Simulation summary

reaction O2* → 2 O* on Mo/N-terminated β-Mo2N(001) by rev-vdW-DF2 (remark: this method missed its lab check; it probably has a faster way to split; no saddle, as the path falls straight to the products; a reactant or product has no intact minimum) → apparent barrier along the proposed path, referenced to the gas-phase reactant -2.98 eV
bond scission of adsorbed Al(CH3)2Br that gives Al(CH3)2* and Br* on tungsten (110) by rev-vdW-DF2 (remark: this method missed its lab check; no saddle was found on the path; a reactant or product has no intact minimum) → apparent barrier along the proposed path, referenced to the gas-phase reactant -2.46 eV
the reaction Br2* → 2 Br* on Si-terminated hexagonal MoSi2(10-11) by RPBE//rev-vdW-DF2 (remark: no saddle, as the path falls straight to the products; a reactant or product has no intact minimum) → apparent barrier along the proposed path, referenced to the gas-phase reactant -0.60 eV
dissociation of adsorbed I2 into 2 I adatoms on the Al-terminated Al3Ti(110) surface by optB88-vdW//rev-vdW-DF2 (remark: the same calculation in rev-vdW-DF2 missed its lab check; no saddle, as the path falls straight to the products; a reactant or product has no intact minimum) → apparent barrier along the proposed path, referenced to the gas-phase reactant -2.71 eV
HCl* + * → Cl* + H* on Hf/N-terminated HfN(100), with * a surface site by r2SCAN+rVV10//rev-vdW-DF2 (remark: the same calculation in rev-vdW-DF2 missed its lab check; probably too high; no saddle, as the path falls straight to the products; a reactant or product has no intact minimum) → apparent barrier along the proposed path, referenced to the gas-phase reactant -0.52 eV
the reaction SiClI3* → SiI3* + Cl* on Si-terminated TiSi(210) (axes b < c < a) by r2SCAN+rVV10//rev-vdW-DF2 (remark: the same calculation in rev-vdW-DF2 missed its lab check; an earlier saddle may be higher; it probably has a faster way to split; no saddle was found on the path) → apparent barrier along the proposed path, referenced to the gas-phase reactant -1.96 eV
bond scission of adsorbed SiCl2 that gives SiCl* and Cl* on molybdenum (321) by rev-vdW-DF2 (remark: this method missed its lab check; no saddle, as the path falls straight to the products; a reactant or product has no intact minimum; further bonds break past the saddle) → apparent barrier along the proposed path, referenced to the gas-phase reactant -3.94 eV
reaction AlH3(N(CH3)3)* → AlH3* + N(CH3)3* on Ru(0001) precovered with 13.8 Al per nm², 1.02 nm² surface supercell by RPBE//rev-vdW-DF2 (remark: the surface itself rearranges; no saddle, as the path falls straight to the products) → apparent barrier along the proposed path, referenced to the gas-phase reactant 0.06 eV